With r2SCAN with HSE06 band edges, we obtain for the point defect Ta_Si in zircon-type ZrSiO4 (remark: spin-orbit coupling matters here, and is left out; less sure for a partly filled d or f shell; the carriers may be the host's own; a charge may not be stable; the host's gap may be too narrow; this method missed its lab check) a charge-state transition level (0/2-) referenced to the VBM of 5.86 eV, a charge-state transition level (0/2-) under the CBM of 0.59 eV, a charge-state transition level (2-/3-) referenced to the VBM of 6.15 eV and a charge-state transition level (2-/3-) under the CBM of 0.30 eV.
With r2SCAN with HSE06 band edges, we obtain for the point defect P_i in boron carbide (Cm) (remark: a lower state may be missing; the host's gap may be too narrow) a charge-state transition level (1+/0) referenced to the VBM of 1.35 eV and a charge-state transition level (1+/0) under the CBM of 2.45 eV.